First-principles data

Crystal  System  Theory  Remark  d_min(O_molecule–Cu_surface) [angstrom]  Height of the precursor's Ru relative to the undisturbed layer's topmost non-H atom [angstrom]  sum of the Bader net atomic charges over the adsorbed molecule [e]
Cu(111) (clean surface)  RuO4 adsorbed on a full inhibitor layer of hexafluoroacetylacetone (enol) (bound by Hhfac → C5HO2F6* + ½ H2; 2.7 per nm²), 1.48 nm² supercell  r2SCAN+rVV10  the inhibitors move aside, over an unknown barrier  1.95  -3.1  -1.95